Computed values

With r2SCAN meta-GGA, we obtain for an As-on-Si substitution (As(Si)) in AlLa₂Si (Pmc2₁) (substitution level 1/8) an energy of substitution of -1.3 eV.

With r2SCAN meta-GGA, we obtain for a Mn-on-Fe substitution (Mn(Fe)) in Co₂FeNi₄Pt (Pmmm) (substitution level 1/4) (remark: doubtful: it includes the strain energy of another functional's geometry) an energy of substitution of -0.1 eV.

With PET-OMat-S (machine-learned potential), we obtain for Sb substituting for Bi in Sc4ZrNi2Bi (Fmmm) (1 in 4) an energy of substitution of -0.7 eV.

With PET-OMat-S (machine-learned potential), we obtain for a Ga-on-Si substitution (Ga(Si)) (4-fold site) in Pt₂PuSi₂ (Cmme) (substitution level 1/12) (remark: not the ground state) an energy of substitution of 0.3 eV.

Calculations on a Zr-on-Ta substitution (Zr(Ta)) in C₃Ta₂V₂ (P1̄) (substitution level 1/10) with r2SCAN+SOC (remark: doubtful: it includes the strain energy of another functional's geometry) yield an energy of substitution of -0.4 eV.

With N12, we obtain for a Sn-on-In substitution (Sn(In)) (site 3 of 3) in Ga₂In₃N₈Sc₃ (Pm) (substitution level 1/6) (remark: doubtful: it includes the strain energy of another functional's geometry) an energy of substitution of 0.6 eV.

With r2SCAN+rVV10, we obtain for an In-on-Si substitution (In(Si)) in CaRhSi (P4/nmm) (substitution level 1/8) an energy of substitution of 0.9 eV.

Calculations on a W-on-Sc substitution (W(Sc)) in Ga₃Ge₂RuSc₃ (P31m) (substitution level 1/9) with DFT (PBEsol) yield an energy of substitution of 3.3 eV.

Calculations on an As-on-Co substitution (As(Co)) in C15 Co₂Nb (substitution level 1/16) with r2SCAN-L (remark: doubtful: it includes the strain energy of another functional's geometry) yield an energy of substitution of -1.0 eV.

With DFT-LDA, we obtain for Sb substituting for As in Y2ScAs2 (P4/mbm) (1 in 12) (remark: doubtful: it includes the strain energy of another functional's geometry) an energy of substitution of 1.0 eV.

With MACE-MPA-0 (machine-learned potential), we obtain for an In-on-Sn substitution (In(Sn)) in La₂O₆SnSr (P2₁/c) (substitution level 1/4) an energy of substitution of 0.5 eV.

Calculations on a Ti-on-Zr substitution (Ti(Zr)) in Hf₂S₄Se₂Zr (P1) (substitution level 1/4) with r2SCAN+D3(BJ)-ATM yield an energy of substitution of 1.0 eV.

Calculations on a Se-on-S substitution (Se(S)) (site 2 of 5) in Hf₂S₅TaTe (P1) (substitution level 1/20) with HSE06+D3(BJ) (remark: doubtful: it includes the strain energy of another functional's geometry) yield an energy of substitution of 0.2 eV.

With vdW-DF, we obtain for a Co-on-Pt substitution (Co(Pt)) (next to 4 Al, 4 Ni and 4 Pt) in Al₂Ni₃Pt₄ (C2/m) (substitution level 1/16) (remark: doubtful: it includes the strain energy of another functional's geometry) an energy of substitution of 0.5 eV.

Calculations on a vanadium-on-Au substitution in A15 AuTi₃ (substitution level 1/8) with r2SCAN meta-GGA yield an energy of substitution of 2.3 eV.

Calculations on a Sc-on-Ca substitution (Sc(Ca)) (8-fold site) in Ag₅Ca₄Mg (P4/mmm) (substitution level 1/16) with DFT (PBEsol) yield an energy of substitution of 0.1 eV.